Calculated properties

[HSE06 on r2SCAN geometries] amorphous Ga-Zn oxide (Ga:Zn = 1:5), Zn atom (bonded to 4 O at 1.87 to 2.07 Å), defect-free, quenched sample 6 (remark: such values missed their lab check; a learned potential made the glass; the sign means little, as η is near 1): ⁶⁷Zn C_Q = -23.3 MHz
[HSE06 on r2SCAN geometries] In-Ga-Zn oxide (amorphous, 2:1:3 metal atomic ratio), Zn atom (bonded to 4 O; 1.77 Å from the defect) at an O vacancy (charge +2; the missing O was bonded to 2 In and 2 Zn; nearest metals Zn at 1.8 Å, In at 2.6 Å, Zn at 2.6 Å, In at 2.7 Å and In at 3.4 Å) (remark: such values missed their lab check; a learned potential made the glass; includes a lasting rearrangement of the glass): ⁶⁷Zn C_Q = 19.6 MHz